Calculated properties

According to r²SCAN+rVV10//rev-vdW-DF2, the reaction CoH(PF3)4* → CoH(PF3)3* + PF3* on Co/Si-terminated CoSi2(110) (remark: the same calculation in rev-vdW-DF2 missed its lab check) has an E<sub>a</sub> from the adsorbed reactant of 1.68 eV and a saddle-point energy with respect to the gaseous reactant of 1.03 eV. According to DD-PBE0 on HSE06 geometries, the H<sub>i</sub>–Ag<sub>Si</sub> complex in silicon (charge 0, spin 1, about C3v symmetry, nucleus: Si with 1 H at 1.49 Å and 3 Si at 2.33 Å, 4.29 Å from the atom with the most spin) (remark: not fully relaxed; the isotropic part lacks core polarization) has a Fermi-contact hyperfine coupling a for silicon-29 of 2.69 MHz and a ²⁹Si anisotropic HFCC A<sub>aniso</sub> (A∥ = A<sub>iso</sub> + 2A_aniso) of 0.32 MHz. At the r²SCAN+rVV10//rev-vdW-DF2 level, CH<sub>3</sub>OH on Cl-precovered Mo(110) (8.9 Cl/nm²) (1.12 nm² of surface per periodic cell) (remark: the same calculation in rev-vdW-DF2 missed its lab check on clean surfaces) shows an adsorption energy E<sub>ads</sub> (negative = bound) of -0.24 eV. According to a mean-field microkinetic model on rev-vdW-DF2 (worse than guessing on published processes), three-step thermal ALD of MoSi<sub>2</sub> (MoCl<sub>5</sub> pulse, then SiCl<sub>4</sub> pulse, then H<sub>2</sub> pulse) on Si-terminated hexagonal MoSi<sub>2</sub>(10-11) (doses: 10 Pa for 2 s then 100 Pa for 10 s then 100 Pa for 10 s, with 5 s purges) (remark: this model missed its lab check; some by-products' volatility is assumed; saturation is unsure, as dense layers rebuild the surface; no growth of MoSi2, with solid MoCl2 favoured; that may be false, as this functional puts deposition too far uphill) has a net Mo gain per ALD cycle at a substrate temperature of 100 °C of 0.00 atoms/nm², a net Si gain per ALD cycle at a substrate temperature of 100 °C of 0.00 atoms/nm², a net Mo gain per ALD cycle at a substrate temperature of 200 °C of 0.00 atoms/nm² and a net Si gain per ALD cycle at a substrate temperature of 200 °C of 0.00 atoms/nm².